First-principles data

## CH$_{3}$CHCH* -> CH$_{3}$CCH* + H* on IrSi(011) with Si termination, in the b < a < c setting
rev-vdW-DF2 results
remark: not checked against measurements
ΔE$_{rxn}$ (species adsorbed separately): 0.09 eV

## silanol-terminated SiO$_{2}$ (α-cristobalite, (101) face) with 4.9 single ≡Si–OH sites per nm², surface O atom (bonded to H and Si, and to Y of the adsorbate; 0.1 Å above the adsorbate-free surface's top heavy atom) beside intact adsorbed Y(MeCp)3, coverage 0.61 per nm²
HSE06 ΔSCF on r2SCAN+rVV10 geometries results
remark: its lab check passed, but had no case like this
O 1s XPS peak position on a binding-energy scale zeroed at the adsorbate-free surface's vacuum level and calibrated with one measured line: 538.62 eV
O 1s binding energy shift relative to the substrate peak: 0.67 eV

## an adlayer of IrCp on Ir(211), 1.82 nm² cell
RPBE//rev-vdW-DF2 results
remark: not checked against measurements
average formation energy per adsorbate at a coverage of 4.4 nm⁻², relative to bulk Ir and gas-phase CH$_{4}$ and H$_{2}$: 6.90 eV

## gas-phase ion-pair formation e⁻ + RhCp(PH3) → Rh(PH3)⁺ + Cp⁻ + e⁻
B2GP-PLYP-D3(BJ)//ωB97X-D3(BJ) results
remark: not checked against measurements; a ground state's spin is unsure
thermochemical onset at 0 K: 8.05 eV

## near-interfacial H_i defect in an a-HfO$_{2}$/a-InGa$_{3}$Zn$_{2}$O$_{8}$ stack, 3.3 Å into the amorphous InGa3Zn2O8 from interface 2, bonded to 1 O at charge +1, bonded to 1 O at charge -1, Fermi level at the VBM of amorphous InGa3Zn2O8, against H2 molecules
HISS results
remark: one site in one model; includes a wider rearrangement of the stack; the H stays a proton, with its electrons on the stack's own atoms; not converged with the cell's size; not checked against measurements
defect formation energy in charge state -1: 4.65 eV

## TaClI + Cl channel of gas-phase TaCl$_{2}$I dissociation
PBE0-D3(BJ)//ωB97X-D3(BJ) results
remark: not checked against measurements; a ground state's spin is unsure
ΔE$_{diss}$(0 K): 4.79 eV

## near-interfacial H_i defect in an a-SiO$_{2}$/a-InGaZnO$_{4}$ stack, 1.9 Å into the amorphous InGaZnO4 from interface 2, bonded to 1 O at charge +1, bonded to 1 O at charge -1
HSE06 hybrid DFT results
remark: one site in one model; shallow levels aren't counted
charge state stable throughout the band gap of amorphous InGaZnO$_{4}$: 1 e

## perovskite SrTiO$_{3}$:La,Al (1 La_Sr + 1 Al_Ti per 4 f.u.), lowest arrangement found, (110) film at -2% biaxial strain, space group Pm, pseudocubic axes a ≤ b, single domain at 0 K and fixed strain
DFT-LDA results
remark: the same calculation in r2SCAN+rVV10 missed its lab check; for one orientation of the dopants; the cell is polar, so this may be a frozen ferroelectric's response; omits the quantum motion that keeps real SrTiO3 non-polar
large-signal ε$_{r}$ (E ⊥ film plane, ±1 MV/cm): 59.7
induced polarization along the film normal at E = 1 MV/cm (stiffer bias polarity): 5.19 μC cm⁻²
energy stored per unit volume at a through-thickness field of 1 MV/cm of the stiffer polarity: 2.54 J/cm³

## Zr$_{2}$Al$_{2}$O$_{7}$ (amorphous), reaction Al-O + NH3 → Al-NH2 + H-O of one molecule with one Al-O bond, at one 1.78 Å bond picked as typical, with the attacked Al bonded to 5 O, and the leaving O to 2 Al and 1 Zr at angles of 95° and 136° to the bond
r2SCAN on r2SCAN+rVV10 geometries results
remark: not checked against measurements; a learned potential made the glass; other bonds change too; the search is unsure in glasses with a metal; includes a lasting rearrangement of the glass
reactant complex energy with respect to the isolated molecule and the empty glass: 1.91 eV

## alpha-Si3N4 (space group P31c), interstitial Pd
r2SCAN with HSE06 band edges results
remark: a lower state may be missing; a further charge may be stable
most positive thermodynamically stable charge state: 2 e

## reaction RuH2(PF3)4(g) + 1/2 O2(g) → Ru(s) + 4 PF3(g) + H2O(g)
ωB97M-V with measured sublimation enthalpies results
remark: this method missed its lab check
reaction enthalpy ΔH at T = 298 K: -0.58 eV

## a-InGaZnO$_{4}$, 24 Zn atoms, defect-free, quenched sample 1
r2SCAN meta-GGA results
remark: such values missed their lab check; a learned potential made the glass
all-site mean magnitude of C_Q (eQV_zz/h) for ⁶⁷Zn: 22.4 MHz
site-averaged magnitude of the ⁶⁷Zn NMR quadrupolar coupling C_Q (17 sites with 4 O in the first coordination shell): 22.0 MHz
site-averaged magnitude of the ⁶⁷Zn NMR quadrupolar coupling C_Q (6 sites with 5 O in the first coordination shell): 18.7 MHz

## P21/c HfO$_{2}$ co-doped with 6.25% Y and 3.12% Ce on the cation sublattice, charge-compensated by vacancies on 1.56% of O sites, stress-free, one quasi-random Hf29Y2CeO63 cell
r2SCAN+rVV10 results
remark: not checked against measurements
energy relative to the polar o-phase (Pca2_1): -24.0 meV per formula unit

## gas-phase dissociation Mo(CNMe) → Mo + CNMe, CNMe: methyl isocyanide
B2GP-PLYP-D3(BJ)//ωB97X-D3(BJ) results
remark: not checked against measurements; a ground state's spin is unsure; spin-contaminated
ΔE$_{diss}$(0 K): 0.63 eV

## first transition state in the aqueous cleavage of the Si-O bond of SiH2(OSiH3)-OSiH3 (a cluster model of hydrogen silsesquioxane) by OH⁻, 3 further explicit waters, etchant at 1 mol/L, associative path; at this point: Si-O forms and H transfer
ωB97M-V/SMD//B3LYP-D4 results
Si-O WBO (bond to leaving group): 0.67
IAO atomic charge at the Si centre: 1.34 e
IAO charge q(O) of the leaving atom: -1.01 e
Wiberg bond order of the Si–O bond being formed: 0.27

## gaseous RuClBr⁻, quartet, anion of: bromochlororuthenium
ωB97X-D3(BJ) results
harmonic vibrational frequency of mode 1 of 4 (ascending order): 67 cm^-1
harmonic vibrational frequency of mode 2 of 4 (ascending order): 68 cm^-1
harmonic vibrational frequency of mode 3 of 4 (ascending order): 216 cm^-1
harmonic vibrational frequency of mode 4 of 4 (ascending order): 328 cm^-1

## SiH$_{2}$Br$_{2}$/Mo(110)
rev-vdW-DF2 results
remark: this method missed its lab check; some starts fell apart, so it may be short-lived
E$_{ad}$ (negative = bound): -2.72 eV
formation energy (gas-phase references: HBr, SiH$_{4}$, H$_{2}$): -4.24 eV

## wurtzite Al0.75Sc0.25N with Lu on 8.33% of the cation sites, stress-free, one quasi-random Al32Sc12Lu4N48 cell, uniform polarization reversal through the layered hexagonal structure
HSE06 on r2SCAN+rVV10 geometries results
remark: not checked against measurements
ferroelectric switching barrier: 110.0 meV per formula unit

## ZrO$_{2}$ with the monoclinic P21/c structure, Bi acceptors on 12.5% of the cation sublattice, O-site vacancies (3.12%) providing charge compensation, stress-free, one quasi-random Zr28Bi4O62 cell
DFT-LDA results
remark: not checked against measurements
one third of the trace of the optical dielectric tensor: 5.44

## hexagonal silicon carbide (SiC) (space group P6$_{3}$mc), S on Si's site at the triple Shockley stacking fault (5,3) on (0001), 4H polytype, Zhdanov numbers counted towards the Si face, charge 0
r2SCAN (VASP) results
QTAIM charge of S in the site adjacent to the fault plane: 0.1 e
minimum S–C separation for the site nearest the fault plane: 1.802 Å
off-site shift Δr(S) at the site closest to the fault: 0.54 Å
Bader charge on S in the bulk-like region far from the fault: 0.3 e
shortest nearest-neighbour distance d(S–C) at a site remote from the fault: 1.805 Å
distance of the S atom from its ideal site in the bulk-like region far from the fault: 0.25 Å

## initially bare Ge(100), with buckled dimers (p(2×2)), after adsorbing 3.1 F per nm², reaction 1/2 F2(g) → F(surface), 1.28 nm² cell
rev-vdW-DF2//r2SCAN+rVV10 results
remark: r2SCAN+rVV10 missed its lab check on metals
mean energy of reaction for building up this coverage from zero: -3.50 eV
mean reaction energy between 1.6 nm⁻² and this coverage: -3.47 eV

## CH$_{2}$CHCHCCCH$_{2}$(ads) → CH$_{2}$CCCHCHCH(ads) + H(ads) on IrAl(110) with mixed Al/Ir termination
harmonic transition-state theory on RPBE//rev-vdW-DF2 results
decadic logarithm of the forward rate coefficient in s⁻¹ at 200 °C: 6.9
decadic logarithm of the forward rate coefficient in s⁻¹ at 300 °C: 8.0
decadic logarithm of the forward rate coefficient in s⁻¹ at 400 °C: 8.8
log10 k$_{b}$ (s⁻¹ per site, unit coverages) at 300 °C: 5.6
log10 of the reactive sticking coefficient at 300 °C: 0.0

## adlayer of iPr-dad on Ni(111), 1.32 nm² cell, iPr-dad: 1,4-diisopropyl-1,4-diazabutadiene
optB88-vdW//rev-vdW-DF2 results
remark: not checked against measurements
average adsorption energy per adsorbate at a coverage of 0.8 nm⁻² (negative if bound): -2.66 eV
average adsorption energy per adsorbate at a coverage of 1.5 nm⁻² (negative if bound): -2.50 eV
average adsorption energy per adsorbate at a coverage of 2.3 nm⁻² (negative if bound): -1.88 eV

## otherwise bare AlN(0001) with a 2x2 array of Al adatoms, reaction NH3(g) → NH2* + H* (dissociative adsorption; NH2 goes to the Al rest atom and H to the Al adatom) at an adatom and the nearest rest atom (bare Al and bare Al), 1.00 nm² cell
RPBE//r2SCAN+rVV10 results
remark: not checked against measurements
pre-reaction adsorption energy (negative = energetically favorable): -1.40 eV
energy change on forming the product from the separated reactants: -1.33 eV